YMg₅Pt (Cmcm, #63) by r²SCAN → states at the Fermi level per eV per atom of its element (Y 4d) 0.96, states at the Fermi level per eV per atom of its element (Pt 5d) 0.15
Mg₄CuGa₅ (I4, #79) by r²SCAN → states at the Fermi level per eV per atom of its element (Cu 3d) 0.060, states at the Fermi level per eV per atom of its element (Ga 4s) 0.032, states at the Fermi level per eV per atom of its element (Ga 4p) 0.36